Simulation summary

Within r2SCAN+U, MnSnGeO6 (space group P312) is found to have a stabilization energy of the lowest collinear or noncollinear state relative to the ferromagnet of 3 meV per magnetic atom.